Calculated properties

With DFT-r2SCAN, we obtain for Al1 Hf2 N1 Zr1 [Cmc21] an average distance from Zr to its 2 nearest neighbors of 2.279 angstrom.
Calculations on a film, in (311) orientation, of Ir1 Sn2 (approx. thickness 8 Å, Ge instead of the outermost Sn) with BEEF-vdW yield a work function φ of 4.77 eV.
With MN15-L, we obtain for the N_C defect (site 4 of 8) in C8 Si7 Ti1 [P3m1] (dopant: N, 4.17%) (remark: doubtful) a total magnetization of the cell of 1 μB and a maximum spin magnetic moment on a single atom of 0.205 μB.
With HSE12s, we obtain for the Hf_Zr defect in a sheet of I2 Se2 Zr1 (dopant: Hf, 25%) an E_vac − E_CBM of 4.24 eV.
With DFT-r2SCAN, we obtain for the Cu_Zr⁰ defect in Cu1 Ga1 Ge1 Zr1 [P4/nmm] (32-atom host supercell, chemical potentials taken from the elemental phases) a formation energy of 3.04 eV.
Calculations on the Nb3 Pd1 S6(11-20) surface [R-3] (8.7 Å slab) with DFT-HSE06 yield a work function φ of 5.33 eV.
With DFT-HSE06, we obtain for the La_Sr defect (18-fold site) in Ag9 In2 Sr3 [C2/m] (substitution level 1/6) a DOS near EF (about ±0.4 eV) of 0.390 states/eV per atom.
Calculations on the Ga_Ti⁰ defect (site 2 of 2) in C2 Ga1 Si1 Ti4 [P-6m2] (supercell of 32 atoms) with DFT-PBEsol yield a DOS near EF (about ±0.4 eV) of 0.357 states/eV per atom.